DFT results

bond cleavage in isolated TiCl₃(NC₄H₈)⁻ giving TiCl₃⁻ + NC₄H₈, ligand: pyrrolidino; ωB97M-V//ωB97X-D3(BJ) (remark: not checked against measurements); dissociation energy D_0: 3.01 eV
amorphous multicomponent oxide with In, Ga and Zn cations in a mole ratio of 1:1:2, Zn atom (bonded to 4 O; 2.60 Å from the defect) at an O vacancy holding one H (charge -1; as H on metal; the missing O was bonded to 1 In and 2 Zn; nearest metals Zn at 1.6 Å, Zn at 1.9 Å, In at 2.0 Å, Zn at 3.0 Å and Zn at 3.1 Å); HSE06 on r²SCAN geometries (remark: such values missed their lab check; a learned potential made the glass; it may ionize in a larger cell; metals trap two of the electrons, and in HSE06 such forms are almost never as stable as charge +1); zinc-67 quadrupolar coupling C_Q: 28.1 MHz
Al(CH₃)₂Cl₂(a) → Al(CH₃)₂Cl(a) + Cl(a) on CoAl(110)-Al/Co; rev-vdW-DF2 (remark: this method missed its lab check; a bond is so stretched that an adsorbate may be little more than its pieces; a pose with a barely broken bond is lower); forward activation barrier from the adsorbed reactant: 0.26 eV
fluorite-type nickel disilicide, sulfur at the nickel position; GGA-PBEsol (remark: it may have changed its form; not checked against measurements); E_f(ε) − E_f(0) for biaxial strain ε = -2% in the (001) plane: 209 meV
yttrium monosilicide (YSi) (space group Cmcm), complex of one Si atom on an Y site and one Y vacancy; RPBE (remark: the same calculation in r2SCAN missed its lab check on diffusion in compounds); effective E_f of the defect in stoichiometric material at 300 °C: 4.17 eV
bare W(110) surface, reaction HfCp(NMe2)3 → C11H22HfN3* + H* (by C-H scission; HfCp(NMe2)3 = (cyclopentadienyl)tris(dimethylamido)hafnium) at a full inhibitor layer of butanal (bound by butanal → C4H7O* + ½ H2; 4.0 per nm²), less one molecule per cell,, in-plane cell area 1.48 nm²; rev-vdW-DF2//r²SCAN+rVV10 (remark: not checked against measurements; other bonds change too); reaction energy to the adsorbed products, relative to the separated reactants: -1.68 eV
amorphous Si₃N₄ with 4.3×10¹⁴ cm⁻² NH₂ and 4.3×10¹⁴ cm⁻² NH, reaction N-H* + MoO2Cl2 → N-MoO2Cl* + HCl at a full inhibitor layer of 2,2,6,6-tetramethyl-3,5-heptanedione (enol) (bound by Hthd + NH2* → C11H19O2* + NH3; 1.7 per nm²), in-plane cell area 1.16 nm²; rev-vdW-DF2//r²SCAN+rVV10 (remark: not checked against measurements; its edge-sharing tetrahedra may be unusually reactive; one patch of a glass that a learned potential made; the slab has a lower form); reaction energy from the separated reactants to the separated products: 1.17 eV
pseudomorphic Pd on Pt(110); r²SCAN+rVV10; epitaxial strain vs. relaxed fcc (110) of the film material (tension > 0): 0.9 %
gas-phase dissociative ionization e⁻ + Pd(acac) → Pd + acac⁺ (rearranged) + 2 e⁻, acac: acetylacetonato; r²SCAN-D4//ωB97X-D3(BJ) (remark: not checked against measurements); 0 K thermochemical threshold energy: 11.45 eV
neutral F atom interacting with a neutral La atom in vacuum, lowest-energy state found, with respect to the isolated atoms; scalar-relativistic PBE0 (remark: not checked against measurements); pair interaction energy at an interatomic distance of 0.2 Å: 9010.0 eV; pair interaction energy at an interatomic distance of 0.25 Å: 5533.6 eV; pair interaction energy at an interatomic distance of 0.3 Å: 3659.6 eV; pair interaction energy at an interatomic distance of 0.4 Å: 1798.0 eV; pair interaction energy at an interatomic distance of 0.45 Å: 1292.4 eV; pair interaction energy at an interatomic distance of 0.5 Å: 948.7 eV
amorphous InGaZnO4 (cooled at 270 K/ps), Ga atom (bonded to 5 O; 3.87 Å from the defect) at interstitial H (charge +1; as a hydroxyl; nearest metals Ga at 2.3 Å, Zn at 2.5 Å, Zn at 2.7 Å, In at 2.8 Å and In at 3.5 Å); r²SCAN (remark: such values missed their lab check; a learned potential made the glass; includes a lasting rearrangement of the glass); C_Q(⁷¹Ga): -13.2 MHz; quadrupole asymmetry parameter η: 0.52
V_O defect in amorphous In-Ga-Zn oxide, In/Ga/Zn = 1/3/6, 154-atom model no. 8; HSE06 + transition-state theory with r²SCAN prefactors (remark: a learned potential made the glass; not checked against measurements); log10 of the effective defect diffusivity in cm²/s at 100 °C, Fermi level at the conduction band minimum, including trapping at charge 0: -16.7; log10 of the effective defect diffusivity in cm²/s at 200 °C, Fermi level at the conduction band minimum, including trapping at charge 0: -13.6; log10 of the effective defect diffusivity in cm²/s at 300 °C, Fermi level at the conduction band minimum, including trapping at charge 0: -11.5; log10 of the effective defect diffusivity in cm²/s at 400 °C, Fermi level at the conduction band minimum, including trapping at charge 0: -10.0
low quartz (silicon dioxide), pair made of aluminum at the silicon position and sulfur at the oxygen position, charge -1, atom: O with 1 Si at 1.58 Å and 1 Al at 1.73 Å, 1.7 Å from the defect; HSE06 ΔSCF on r²SCAN geometries (remark: such values missed their lab check); O 1s core-level binding energy shift from the defect-free crystal: -2.30 eV
the gas-phase ion-pair formation e⁻ + GeOI2 → GeI2⁺ + O⁻ + e⁻; PBE0-D3(BJ)//ωB97X-D3(BJ) (remark: not checked against measurements); 0 K thermochemical threshold energy: 10.90 eV
perovskite modification of BaTiO₃, biaxially strained (001) film, ε = +2%, Amm2 structure, pseudocubic axes apc ≤ bpc; r²SCAN+rVV10 (remark: not checked against measurements); site-averaged Ti polar displacement δa: 0.161 angstrom; average polar shift of Ti in the b direction: 0.161 angstrom; average polar shift of Ti in the c direction: 0.000 angstrom
gas-phase dissociation LaCl3(NHMe2) → LaCl3 + HNMe2; B2GP-PLYP-D3(BJ)//ωB97X-D3(BJ) (remark: not checked against measurements); bond dissociation energy at 0 K: 1.55 eV